DFT results

PBEsol gives Re substituting for Al in CsCl-type AlNi (remark: not checked against measurements) a relaxation volume of 3.0 Å³, a local moment on the solute of 0.0 μB, a change in the total moment from the defect of 0.0 μB, a slope of the formation energy with tensile biaxial strain in the (001) plane of -23 meV/% and a slope of the formation energy with tensile strain under uniaxial stress along [100] of -7 meV/%.
r²SCAN-D4//ωB97X-D3(BJ) gives gaseous HNEt2 (name: diethylamine) an adiabatic ionization energy of 7.69 eV.
LAK on r²SCAN geometries predicts that an O atom (bonded to 1 In and 2 Ga; 2.89 Å from the defect) at interstitial H (charge +1; as a hydroxyl; nearest metals Ga at 2.3 Å, Ga at 2.5 Å, In at 3.2 Å, Ga at 3.4 Å and In at 3.5 Å) in InGaZnO4 quenched into the amorphous state at 270 K ps⁻¹ (remark: such values missed their lab check; a learned potential made the glass; includes a lasting rearrangement of the glass) has a quadrupole coupling C_Q of ¹⁷O of 5.17 MHz.
transition-state theory on optB88-vdW//r²SCAN+rVV10 gives (1,3-cyclohexadiene)(p-cymene)ruthenium adsorbed on a full inhibitor layer of acetic acid (bound by AcOH + OH* → C2H3O2* + H2O; 0.7 per nm²) on methylated amorphous SiO2 with 2.8 Si-CH3/nm² and 1.4 OH/nm² (model of SiOCH) (1.45 nm² slab cell, gas phase at 10 Pa) (remark: not checked against measurements; one patch of a glass that a learned potential made; the slab may have a lower form; with estimated vibrations) a log10 of the equilibrium fractional coverage by the intact molecule, ignoring reactions (250 °C) of -5.7.
ωB97X-D3(BJ) predicts that gaseous Ge(NMe2)4⁺ (doublet, cation of: tetrakis(dimethylamino)germane) has a Hirshfeld charge on the Ge atom of 0.57 e, a least positive Hirshfeld charge on one dimethylamido ligand of -0.01 e, a most positive Hirshfeld charge on one dimethylamido ligand of 0.40 e, a Hirshfeld spin population on the Ge atom of 0.01, a lowest Hirshfeld spin population on one dimethylamido ligand of 0.00 and a highest Hirshfeld spin population on one dimethylamido ligand of 0.83.
LAK + Boltzmann transport with a constant mean free path predicts that Ni9Ti2Zr [R-3m] (r2SCAN-relaxed structure) (remark: the same calculation in r2SCAN missed its lab check; the mean Hall coefficient's sign depends on the scattering that is assumed; so anisotropic that a polycrystal's value can lie far from the mean) has an ordinary weak-field Hall coefficient at 295 K (negative if electron-like) (field along a) of -19.1 ×10⁻¹⁰ m³/C, an ordinary weak-field Hall coefficient at 295 K (negative if electron-like) (field along c) of 29.5 ×10⁻¹⁰ m³/C and an ordinary weak-field Hall coefficient at 295 K (negative if electron-like) (averaged over directions) of -2.86 ×10⁻¹⁰ m³/C.
r²SCAN+rVV10//rev-vdW-DF2 gives the reaction SiCl3CH3* → CH3* + SiCl3* on Cu(111) (remark: the same calculation in rev-vdW-DF2 missed its lab check; a lower path, on which other bonds change too, may exist; only an estimate, as no saddle converged; further bonds break past the saddle) an activation barrier from the adsorbed reactant of 1.23 eV and an energy of the transition state relative to the gas-phase reactant of 0.69 eV.
PBEsol on r²SCAN+rVV10 geometries gives RP-structured Ca3Zr2O7 (SG Cmc21, stress = 0, ideal RP axes a ≤ b) (remark: this method missed its lab check) an optical permittivity along a of 4.40, an optical permittivity along b of 4.40 and an optical permittivity along c of 4.30.
r²SCAN-D4//ωB97X-D3(BJ) gives the gas-phase dissociation GeCl2(NMe2) → GeCl2 + NMe2 (remark: not checked against measurements) a bond dissociation energy at 0 K of 1.26 eV.
PBEsol gives Si on B's site in cubic BAs [F-43m] (charge +1) a distance from Si to As (the 4 nearest As) of 2.28 Å and a stretching force constant between Si and As (the 4 nearest As) of 11.9 eV/Å².
HSE06 on r²SCAN geometries gives an O atom (bonded to 3 In and 1 Ga; 2.70 Å from the defect) at interstitial H (charge -1; as a hydroxyl; nearest metals In at 2.4 Å, In at 2.4 Å, In at 2.5 Å, In at 2.9 Å and Ga at 3.0 Å) in amorphous In-Ga-Zn-O (In:Ga:Zn = 4:1:1) (remark: such values missed their lab check; a learned potential made the glass; metals trap two of the electrons, and in HSE06 such forms are almost never as stable as charge +1; includes a lasting rearrangement of the glass) a quadrupole coupling C_Q of ¹⁷O of 2.33 MHz.
HSE06 gives Rh substituting for W in 2H-S2W (remark: less sure for a partly filled d or f shell; a charge may not be stable) a transition level above valence band (+1/0) of 0.02 eV and a transition level below conduction band (+1/0) of 1.57 eV.
B3LYP-D4/C-PCM gives the first transition state in the aqueous cleavage of the Si-Si bond of Si(OH)3-SiH3 (a cluster model of silicon) by water (helped by F⁻) (3 further explicit waters, etchant at 1 mol/L, associative path; at this point: Si-O forms) a Si-Si distance (bond to the leaving group) of 2.339 Å, a magnitude of the imaginary frequency of 87 cm-1, a Si-O distance (forming bond) of 2.271 Å and an angle between the forming bond and the bond to the leaving group of 82 degrees.
LC-ωPBE-D3(BJ)/SMD//B3LYP-D4 predicts that Ge-Ge bond cleavage in GeH2(GeH3)-GeH3 (a cluster model of germanium) by OH⁻ in aqueous solution (direct reaction in 1 M etchant without forming an adduct, 3 extra explicit solvent waters) (remark: this method missed its lab check) has a Gibbs energy of the reactant complex relative to the separated reactants (25 °C) of 33.4 kJ/mol, a Gibbs energy of the intermediate relative to the separated reactants (with the bond broken and a new group on the center, 25 °C) of 102.3 kJ/mol, a Gibbs energy of the second transition state relative to the separated reactants (H transfer, 25 °C) of 120.1 kJ/mol and a Gibbs energy of the product complex relative to the separated reactants (25 °C) of 38.2 kJ/mol.
HSE06 on r²SCAN geometries gives an extra Na atom in amorphous SiO2 with one OH group to six Si (Fermi level at mid-gap) (remark: not checked against measurements; the glass is a bond-switching model) a most stable charge state of 1 e.
optB88-vdW//rev-vdW-DF2 gives the (100) facet of TiN, N/Ti-terminated, with adsorbed OH (cell cross-section 1.07 nm^2) (remark: not checked against measurements) a mean formation energy per adsorbate (12.1 per nm², against H2O(g) and H2(g)) of -0.99 eV.
PBE0-D3(BJ)//ωB97X-D3(BJ) predicts that the gas-phase abstraction Ru(chd)(CO)3 + NH2 → Ru(cyclo[CH2CHCHCHCHCH])(CO)3 + NH3 (chd: 1,3-cyclohexadiene) (remark: the same calculation in ωB97M-V missed its lab check on activation energies) has an activation enthalpy at 298 K (from separated reactants, doublet path) of -1.2 kJ/mol.
r²SCAN molecular dynamics predicts that the recoil ejection of SiF from the surface of Si(100)-(2×1), with one H on each dimer atom, then modified (H replaced by F: 1.7 per nm²) (kick along the outward normal to the group SiF as a whole, which has 3 Si-Si bonds to the surface and whose Si lies 1.51 Å below the highest atom, 1.18 nm² cell at 0 K, one trajectory after a recoil of 8.683 eV) has a greatest force pulling the SiF back of 4.68 eV/Å, a rise of the SiF at the greatest force of 1.20 Å, an angle of its flight from the normal (as the SiF comes clear) of 44 degrees, a kinetic energy of its lateral motion (as the SiF comes clear) of 0.54 eV, a kinetic energy of its rotation and vibration (as the SiF comes clear) of 0.04 eV and a kinetic energy of the slab (as the SiF comes clear) of 0.69 eV.
one-shot HSE06 on r²SCAN+rVV10 orbitals and geometries gives a freestanding ZrO2 membrane with (101) faces and 5 cation layers, derived from the tetragonal P42/nmc polymorph (indices defined for lattice constants 3.6, 3.6, 5.2 Å, nothing adsorbed) (remark: this method missed its lab check; the k-mesh can miss a band edge) an ionisation energy (from the bulk band edge, mean of both faces) of 8.30 eV.
r²SCAN+rVV10//rev-vdW-DF2 gives the decomposition of chemisorbed or physisorbed CH3CCHCCH2 to surface-bound CH3CCHCCH and H on Co/Si-terminated CoSi(100) (remark: not checked against measurements; the slab's lower magnetic state isn't used) a reaction energy (each species adsorbed separately) of -0.09 eV.
RPBE ΔSCF on r²SCAN+rVV10 geometries predicts that a C atom (in CH3Al; bonded to 3 H and Al) of reacted AlHMe2 (split into CH4Al (on O and Ru) and CH3 (on Ru)) on Ru(0001), with a quarter layer of O in hcp hollows (2×2) (coverage 0.99 per nm²) (remark: not checked against measurements; other products may be lower; the hole is probably overscreened in this small cell) has a core-level C 1s binding-energy shift (relative to C bonded to 3 H and Al in gaseous AlHMe2, after adding the adsorbate-free surface's work function) of -0.77 eV.
rev-vdW-DF2 gives an ordered monolayer of the phosphonic acid C12H27O3P (R-PO(OH)2 → RPO3* + H2, R = dodecyl) on clean Co(0001) single-crystal surface (remark: not checked against measurements; a small difference, which magnifies errors) a reaction energy per added molecule (on going from 3.17 to 3.81 per nm², negative if favourable) of -0.5 eV and a reaction energy per added molecule (on going from 3.81 to 4.76 per nm², negative if favourable) of -4.4 eV.
HSE06 ΔSCF predicts that an added N atom (bonded to 1 C at 1.28 Å and 1 Si at 1.67 Å with an angle of 126°; 4.2 Å into the 4H-SiC from the interface at the Si face (0001) of 4H-SiC) at a C vacancy with 3 N in place of 3 Si beside it (charge -3; 3.8 Å into the 4H-SiC from the interface at the Si face (0001) of 4H-SiC) in a stack of 4H-SiC with SiO2 films on its polar faces (remark: atoms' shifts narrowly missed their lab check; one small model of the interface; includes a wider rearrangement of the stack; atoms move off their sites) has a core-level N 1s binding energy (from the valence band maximum of 4H-SiC, calibrated to one measured line) of 393.79 eV.
optB88-vdW//r²SCAN+rVV10 gives the reaction MoO2Cl2 → MoO2Cl* + Cl* at a full inhibitor layer of trimethoxy(propyl)silane (bound by Si(nPr)(OMe)3 → SiC6H15O3* + ½ H2; 1.8 per nm²) on clean (111) facet of Pt (simulation cell cross-section 1.67 nm²) (remark: not checked against measurements) a reaction energy (from the separated reactants to the adsorbed products) of -1.03 eV.
r2SCAN gives an O vacancy near the interface of HfO2 on Si(001) (5.2 Å into the amorphous HfO2 from interface 2, the lower (001) face of Si against HfO2, at a site bonded to 3 Hf) (remark: one site in one model; shallow levels aren't counted; the defect moves or rebonds away from this site; a nearby site is lower; a lower structure may be missing) a stable charge across the gap of Si of 2 e.
r²SCAN+rVV10 predicts that a top Al atom (originally bonded to 5 F) carrying 2 H (the surface has 2 F fewer) on amorphous AlF3 (1.39 nm^2 surface supercell) (remark: a state may be metastable; one site of one small amorphous model) has a Bader charge of the Al atom of 2.51 e, a total Bader charge of the ligands of -1.51 e, an outward displacement of the Al atom of -0.02 Å, a length of the Al atom's shortest bond to the surface of 1.83 Å and a number of the Al atom's remaining bonds to the surface of 3.
RPBE//r²SCAN+rVV10 gives the etch step *Hf + *NH2 + HCl(g) + H2O(g) → *Hf-Cl + H2O(g) + NH3(g) (HCl turning NH2 into NH3, with H2O as the proton's relay) on aminated monoclinic HfO2(001), with 3.8 bridging NH2 and 3.8 bridging OH per nm² (1.06 nm² cell) (remark: not checked against measurements; the surface is metastable, as it has a lower form) a co-adsorption energy of both molecules before reaction (negative if bound) of -0.11 eV, a reaction energy (from the separated reactants to the separated products) of -0.60 eV, a reaction energy (from the separated reactants to the separated products, at the best site found) of -0.59 eV and a reaction energy (from the separated reactants to the adsorbed products, before desorption) of -0.92 eV.
a mean-field microkinetic model on rev-vdW-DF2 (worse than guessing on published processes) gives thermal ALD of Mo on Mo(110) from MoO2I2, then CH3CH(CH3)OH (doses: 10 Pa for 2 s then 100 Pa for 10 s, with 5 s purges) (remark: this model missed its lab check; saturation is unsure, as dense layers rebuild the surface; no growth of Mo; that may be false, as this functional puts deposition too far uphill; not yet steady) a net Mo growth per cycle (200 °C) of 0.0070 atoms/nm².
r2SCAN gives CSi [P6_3mc] (4H polytype, (10-10) biaxial tension, equal in-plane strains, zero stress normal to the plane) (remark: past the first instability in r2SCAN) an in-plane normal stress (along [-12-10], at the highest stress, positive in tension) of 49.2 GPa, an in-plane normal stress (perpendicular to [-12-10] in the plane, at the highest stress, positive in tension) of 45.0 GPa, a shortest Si-C distance (among the unstrained crystal's neighbours, at the highest stress) of 1.88 Å and a longest Si-C distance (among the unstrained crystal's neighbours, at the highest stress) of 2.33 Å.
optB88-vdW//r²SCAN+rVV10 predicts that the reaction Mo(NMe2)3* + H2 → MoH(NMe2)2* + HNMe2 on surface product of Mo(NMe2)4 + O-H* → O-Mo(NMe2)3* + NHMe2 on a-Al2O3 with 7.2 OH sites per square nanometer (simulation cell cross-section 1.11 nm²) (remark: not checked against measurements; a structure isn't fully relaxed; one patch of a glass that a learned potential made; the precursor's own reaction is doubtful; the slab has a lower form) has a reaction energy (from the separated reactants to the separated products) of 1.25 eV.
PBEsol gives Al [Fm-3m] (pure shear stress on the (111) plane in the [1-10] direction) (remark: past the first instability in r2SCAN) a true shear stress (at 17.5% shear strain) of 3.73 GPa, a true shear stress (at 19.4% shear strain) of 3.80 GPa, a true shear stress (at 21% shear strain) of 3.75 GPa, a true shear stress (at 21.9% shear strain) of 3.68 GPa, a true shear stress (at 22.8% shear strain) of 3.59 GPa and a true shear stress (at 24.5% shear strain) of 3.26 GPa.
transition-state theory on r²SCAN+rVV10 (no better than guessing on published processes) predicts that the initial uptake of HfCl4 after the inhibitor butanal (100 Pa; a full layer wherever it stays) on clean Ru(0001) vs. amorphous HfO2 with 6.7 OH/nm² (gas-phase precursor at a pressure of 10 Pa) (remark: this method missed its lab check on sticking probabilities; first steps on ideal surfaces, not a film's selectivity; one patch of a glass that a learned potential made; this approach missed its lab check on selectivity; uptake on HfO2 is rough; uptake on Ru(0001) is rough) has a log10 of the uptake rate on Ru(0001) over that on HfO2 (150 °C) of -2.6, a log10 of the uptake rate on Ru(0001) over that on HfO2 (250 °C) of -3.0 and a log10 of the uptake rate on Ru(0001) over that on HfO2 (350 °C) of -3.2.